| crystal | space group | system | method | remark | lowest optical phonon frequency at Γ (imaginary shown as negative) [1/cm] |
|---|---|---|---|---|---|
| MgCu2-type Al2Lu | - | - | DFT-r2SCAN | - | 126.8 |
| luzonite-type In0.75Ga0.25As | P-43m | - | DFT-PBEsol | doubtful | 48.60 |
| AlGaAsSb | R3m | (0001) biaxial strain, ε = +2% | PET-OMat-S (machine-learned potential) | - | 53.71 |
| WHf3Si2 | C2 | - | PET-MAD-S 1.6 (machine-learned potential) | - | 84.35 |
| HfZrCu2Si4 | P4mm | - | PET-OMat-S (machine-learned potential) | - | 113.3 |
| delafossite RhCuO2 | - | +3% biaxial strain parallel to (0001), zero out-of-plane strain | SevenNet-0 (machine-learned potential) | - | 102.5 |
| KPbIClBr | Pmmm | - | PET-MAD-S 1.6 (machine-learned potential) | - | -66.03 |
| Ge2SnSe2Te | I4/mmm | - | MACE-MPA-0 (machine-learned potential) | - | -94.68 |
| MgHgBi | F-43m | - | DFT-PBEsol | - | 85.85 |
| ZnSnPF | P4/mmm | - | CHGNet 0.3.0 (machine-learned potential) | - | -257.1 |
| Al2GaSb3 | I-4m2 | uniaxial ε_[001] = +1%, ε_⊥ = 0 | MACE-MPA-0 (machine-learned potential) | - | 59.96 |
| MoW2Si6 | C222 | -1% [001] uniaxial strain | MACE-MPA-0 (machine-learned potential) | - | 127.0 |